Calculated properties

otherwise clean GaAs(001)-β2(2×4), reaction AsH3(g) + CH3* → AsH2* + CH4(g) (exchange with a surface group; the molecule's H atom bonds to the surface group's C atom, and the rest of the molecule stays on the surface) at a surface Ga atom at the trench's edge, a neighbouring As bears H, 2.55 nm² cell by rev-vdW-DF2//r2SCAN+rVV10 (remark: not checked against measurements) → reactant adsorption energy (negative if bound) -0.48 eV, E_rxn (separated products vs. separated reactants) -0.32 eV, energy of the adsorbed products relative to the separated reactants, before desorption -0.52 eV, E_des of the gaseous product 0.20 eV